{"formula": "AgPd₅Sc₆", "sg": "Immm", "xc": "r2SCAN meta-GGA", "density of states at the Fermi level [per eV per atom]": 0.66}
{"formula": "ScZrTi2As2", "sg": "I4mm", "xc": "r2SCAN meta-GGA", "density of states at the Fermi level [per eV per atom]": 0.38}